Calculated properties

crystal; system; functional; remark; solute binding energy relative to a substitutional site in bulk IrAl, negative if bound [eV]
S substituting for Al at the Σ3 (111)[1-10] symmetric tilt grain boundary in IrAl with the CsCl structure; Al-site substitution at the site of greatest compression, GB area per solute 0.62 nm²; r2SCAN; not checked against measurements; -2.15